Simulation summary

Pd2Rh4Sc2B in I4/mmm, #139 by DFT-r2SCAN => imaginary part of the interband dielectric function at 0.5 eV 56, imaginary part of the interband dielectric function at 0.75 eV 40, imaginary part of the interband dielectric function at 1 eV 24, imaginary part of the interband dielectric function at 1.25 eV 20, imaginary part of the interband dielectric function at 1.5 eV 17, imaginary part of the interband dielectric function at 2 eV 28
Ni9Nb2Mg in P4/mmm, #123 by DFT-r2SCAN => imaginary part of the interband dielectric function at 3 eV 22, imaginary part of the interband dielectric function at 5 eV 6.7
AlPd2Mg in P4/mmm, #123 by DFT-r2SCAN => imaginary part of the interband dielectric function at 3 eV 6.0, imaginary part of the interband dielectric function at 5 eV 5.6
Cu3BaSe3 in Pm-3n, #223 by DFT-r2SCAN => imaginary part of the interband dielectric function at 0.5 eV 20, imaginary part of the interband dielectric function at 0.75 eV 18, imaginary part of the interband dielectric function at 1 eV 5.0, imaginary part of the interband dielectric function at 1.25 eV 3.3, imaginary part of the interband dielectric function at 1.5 eV 1.5, imaginary part of the interband dielectric function at 2 eV 0.54
IrNiZrSc in F-43m, #216 by DFT-r2SCAN => imaginary part of the interband dielectric function at 0.5 eV 81, imaginary part of the interband dielectric function at 0.75 eV 63, imaginary part of the interband dielectric function at 1 eV 36, imaginary part of the interband dielectric function at 1.25 eV 23, imaginary part of the interband dielectric function at 1.5 eV 16, imaginary part of the interband dielectric function at 2 eV 11
Au4Ir3NiLa8 in R-3m, #166 by DFT-r2SCAN => imaginary part of the interband dielectric function at 0.5 eV 49, imaginary part of the interband dielectric function at 0.75 eV 20, imaginary part of the interband dielectric function at 1 eV 22, imaginary part of the interband dielectric function at 1.25 eV 28, imaginary part of the interband dielectric function at 1.5 eV 32, imaginary part of the interband dielectric function at 2 eV 14
Au8Hf in I4/mmm, #139 by DFT-r2SCAN => imaginary part of the interband dielectric function at 0.5 eV 114, imaginary part of the interband dielectric function at 0.75 eV 62, imaginary part of the interband dielectric function at 1 eV 46, imaginary part of the interband dielectric function at 1.25 eV 29, imaginary part of the interband dielectric function at 1.5 eV 18, imaginary part of the interband dielectric function at 2 eV 12
PtRhFeTa in Pmmm, #47 by DFT-r2SCAN => imaginary part of the interband dielectric function at 0.5 eV 16, imaginary part of the interband dielectric function at 0.75 eV 20, imaginary part of the interband dielectric function at 1 eV 17, imaginary part of the interband dielectric function at 1.25 eV 22, imaginary part of the interband dielectric function at 1.5 eV 27, imaginary part of the interband dielectric function at 2 eV 41
Pd4SrK in F-43m, #216 by DFT-r2SCAN => imaginary part of the interband dielectric function at 3 eV 8.2, imaginary part of the interband dielectric function at 5 eV 4.7
TiGeSi in Cmcm, #63 by DFT-r2SCAN => imaginary part of the interband dielectric function at 3 eV 22, imaginary part of the interband dielectric function at 5 eV 18
GaAg6Mg5 in Immm, #71 by DFT-r2SCAN => imaginary part of the interband dielectric function at 0.5 eV 78, imaginary part of the interband dielectric function at 0.75 eV 31, imaginary part of the interband dielectric function at 1 eV 14, imaginary part of the interband dielectric function at 1.25 eV 12, imaginary part of the interband dielectric function at 1.5 eV 13, imaginary part of the interband dielectric function at 2 eV 21
NiMgGe2 in Cmcm, #63 by DFT-r2SCAN => imaginary part of the interband dielectric function at 3 eV 18, imaginary part of the interband dielectric function at 5 eV 9.7
PdYCa2Sr in P4/mmm, #123 by DFT-r2SCAN => imaginary part of the interband dielectric function at 0.5 eV 55, imaginary part of the interband dielectric function at 0.75 eV 44, imaginary part of the interband dielectric function at 1 eV 33, imaginary part of the interband dielectric function at 1.25 eV 22, imaginary part of the interband dielectric function at 1.5 eV 16, imaginary part of the interband dielectric function at 2 eV 11
C15 Co2Lu by DFT-r2SCAN => imaginary part of the interband dielectric function at 0.5 eV 29, imaginary part of the interband dielectric function at 0.75 eV 27, imaginary part of the interband dielectric function at 1 eV 57, imaginary part of the interband dielectric function at 1.25 eV 44, imaginary part of the interband dielectric function at 1.5 eV 36, imaginary part of the interband dielectric function at 2 eV 23
AlGa2Rh2NiHf3 in Amm2, #38 by DFT-r2SCAN => imaginary part of the interband dielectric function at 3 eV 17, imaginary part of the interband dielectric function at 5 eV 12
CaSb3 in P-1 by r²SCAN+rVV10 => imaginary part of the interband dielectric function at 3 eV 19, imaginary part of the interband dielectric function at 5 eV 7.5
Ag16Ca6P in Im-3m, #229 by DFT-r2SCAN => imaginary part of the interband dielectric function at 0.5 eV 91, imaginary part of the interband dielectric function at 0.75 eV 50, imaginary part of the interband dielectric function at 1 eV 39, imaginary part of the interband dielectric function at 1.25 eV 32, imaginary part of the interband dielectric function at 1.5 eV 21, imaginary part of the interband dielectric function at 2 eV 9.2
pyrite CuS2 by r²SCAN+rVV10 => imaginary part of the interband dielectric function at 3 eV 6.5, imaginary part of the interband dielectric function at 5 eV 3.7
SnHf2B in R-3m, #166 by DFT-r2SCAN => imaginary part of the interband dielectric function at 0.5 eV 26, imaginary part of the interband dielectric function at 0.75 eV 23, imaginary part of the interband dielectric function at 1 eV 26, imaginary part of the interband dielectric function at 1.25 eV 23, imaginary part of the interband dielectric function at 1.5 eV 20, imaginary part of the interband dielectric function at 2 eV 21
Au2PtSr3 in Cmmm, #65 by DFT-r2SCAN => imaginary part of the interband dielectric function at 3 eV 7.4, imaginary part of the interband dielectric function at 5 eV 4.4
Y3Mg3RhGa2 in P-62m by DFT-r2SCAN => imaginary part of the interband dielectric function at 3 eV 9.0, imaginary part of the interband dielectric function at 5 eV 6.5
TlMg2Li in Fm-3m, #225 by DFT-r2SCAN => imaginary part of the interband dielectric function at 0.5 eV 21, imaginary part of the interband dielectric function at 0.75 eV 4.1, imaginary part of the interband dielectric function at 1 eV 30, imaginary part of the interband dielectric function at 1.25 eV 36, imaginary part of the interband dielectric function at 1.5 eV 38, imaginary part of the interband dielectric function at 2 eV 60
Ta4SiB in P4/mcc, #124 by DFT-r2SCAN => imaginary part of the interband dielectric function at 0.5 eV 43, imaginary part of the interband dielectric function at 0.75 eV 38, imaginary part of the interband dielectric function at 1 eV 31, imaginary part of the interband dielectric function at 1.25 eV 27, imaginary part of the interband dielectric function at 1.5 eV 26, imaginary part of the interband dielectric function at 2 eV 24
Zn3PdSr2Ge4 in P-4m2, #115 by DFT-r2SCAN => imaginary part of the interband dielectric function at 0.5 eV 72, imaginary part of the interband dielectric function at 0.75 eV 45, imaginary part of the interband dielectric function at 1 eV 41, imaginary part of the interband dielectric function at 1.25 eV 18, imaginary part of the interband dielectric function at 1.5 eV 9.8, imaginary part of the interband dielectric function at 2 eV 8.4